Simulation summary

At the RPBE at r2SCAN's lattice level, C_Al–v_Al in α-Al2O3 (charge -2, C3 symmetry, local vibrational mode: the highest of 2, 2-fold degenerate) (remark: its lab check passed, but had no case like this) shows a harmonic wavenumber ν̃ of 1458 cm-1.
At the HSE06 on r2SCAN geometries level, an O atom (bonded to 4 In; 3.59 Å from the defect) at an O vacancy (charge +2; the missing O was bonded to 2 In and 2 Zn; nearest metals In at 2.2 Å, In at 2.3 Å, Zn at 2.4 Å, Zn at 2.8 Å and Zn at 3.0 Å) in amorphous In-Ga-Zn oxide (In:Ga:Zn = 3:1:1) (remark: such values missed their lab check; a learned potential made the glass) shows a ¹⁷O quadrupole coupling constant (C_Q) of 1.64 MHz.
According to PBEsol + defect scattering theory, Cl on Si's site in HfSi2 in Cmcm (the 4c Si site whose nearest neighbor is Si at 2.39 Å) (remark: not checked against measurements) has a Tr(Δρ_0)/(3c) (c → 0) of 30.2 μΩ cm per at.%.
At the HSE06 level, H_i–H_i in m-HfO2 (overall spin moment 1 μB when the defect charge is -1, 0 μB when it is -2, metastable arrangement when it is -2) (remark: one charge is never the lowest (negative U); the pair isn't bound at some charges; such values missed their lab check) shows a relaxation energy in charge state -1, from the equilibrium geometry of charge state -2 of 2.51 eV and a relaxation energy in charge state -2, from the equilibrium geometry of charge state -1 of 2.22 eV.
At the PBEsol level, rutile TiO2 with 1 In for Ti and 1 interstitial Li in 8 formula units (lowest arrangement found, stress-free, space group P1, the ideal rutile cell's axes a ≤ b) (remark: the same calculation in PBEsol on the r2SCAN+rVV10 structure missed its lab check) shows a high-frequency dielectric constant along a of 6.00, a clamped-ion permittivity along the b axis of 6.23 and a clamped-ion dielectric constant in the c direction of 7.31.
According to LDA, wurtzite GaN with Mg on 16.7% of the cation sites and Hf on 16.7% of the cation sites ((0001) film at +2% biaxial strain, one quasi-random Ga32Mg8Hf8N48 cell) (remark: not checked against measurements) has an a-axis lattice parameter of 3.317 angstrom and a lattice parameter c of 5.069 angstrom.
According to LAK on r2SCAN geometries, an O atom (bonded to 2 In and 2 Ga; to 1 In and 2 Ga without the defect; 3.65 Å from the defect) at interstitial H (charge -1; as H on metal; nearest metals Zn at 1.7 Å, Ga at 1.7 Å, Ga at 3.1 Å, Ga at 3.4 Å and Zn at 3.5 Å) in amorphous In-Ga-Zn oxide (In:Ga:Zn = 2:2:1) (remark: such values missed their lab check; a learned potential made the glass; usually not the lowest form at this charge) has a ¹⁷O quadrupole coupling constant (C_Q) of -1.67 MHz.
According to PBE0-D3(BJ) on r2SCAN+rVV10 geometries, one H2 molecule in Si32C16O48H32 model of organosilicate glass (SiCOH) in which one bridge in four is CH2 (passing through a ring of 8 Si, 2 C and 6 O at one cell's bottleneck, centered 1.54 Å from the nearest atom of the glass before gas insertion, closest approach H to H 2.17 Å) (remark: not checked against measurements; the glass is a bond-switching model; the top is approximate, as no saddle converged) has an activation energy for permeation, from the gas phase to the top of the easiest path through the glass of 0.21 eV and an energy barrier for diffusion along the easiest path through the glass (highest point minus lowest-energy site) of 0.36 eV.
According to LAK on r2SCAN geometries, an O atom (bonded to 3 In and 1 Zn; 2.96 Å from the defect) at an O vacancy holding one H (charge +1; as H on metal; the missing O was bonded to 3 In and 1 Ga; nearest metals Ga at 1.9 Å, In at 2.3 Å, In at 2.4 Å, In at 2.5 Å and In at 3.0 Å) in low-density a-InGaZnO4 model with ρ = 5.53 g·cm⁻³ (remark: such values missed their lab check; a learned potential made the glass; the sign means little, as η is near 1) has a ¹⁷O quadrupole coupling constant (C_Q) of -1.67 MHz.
According to PBEsol on HSE06 geometries, the model's 17 Hf atoms bonded to seven O in the amorphous HfO2 in a stack of HfO2 on Ge(001) (remark: atoms' shifts narrowly missed their lab check; one small model of the interface; the frozen core made Hf's shifts 21% too large in test molecules) has an average initial-state binding-energy shift ΔE_B of the Hf 4f level from its mean in the interior of the amorphous HfO2 of -0.02 eV, a minimum initial-state Hf 4f core-level shift relative to the mean line inside the amorphous HfO2 of -0.46 eV and a maximum initial-state Hf 4f core-level shift relative to the mean line inside the amorphous HfO2 of 0.47 eV.
According to r2SCAN on r2SCAN+rVV10 geometries, 2H-MoSe2 (P63/mmc) with N on 2.08% of the Se sites (6.7×10²⁰ cm⁻³) (bulk layered crystal, periodic array of neutral dopants, at the undoped r2SCAN+rVV10 lattice, no spin-orbit coupling) (remark: not checked against measurements; its carriers are neither clearly free nor bound; the valence band edge is ill-defined) has a theoretical centre of gravity of the minority-spin impurity band in the band gap above the top of the valence band of 0.12 eV, a theoretical offset from the valence band maximum to the lower edge of the minority-spin in-gap dopant band of 0.02 eV, a theoretical top of the spin-down (minority) in-gap impurity band, referenced to the valence band top of 0.25 eV, an occupancy of the minority-spin in-gap impurity band of 17 %, a N-projected weight of the in-gap impurity band (minority spin) of 12 % and a contribution of the atoms neighboring N to the minority-spin in-gap impurity band of 16 %.
At the optB88-vdW//rev-vdW-DF2 level, cyclo[C(C(CH)(CH3))CCHC(CH3)(O)CHCH]_ad + O_ad → cyclo[C(C(C)(CH3))CCHC(CH3)(O)CHCH]_ad + OH_ad on the (10-11) surface of Ru (remark: not checked against measurements) shows a reaction energy at infinite separation of the adsorbed species of 0.43 eV.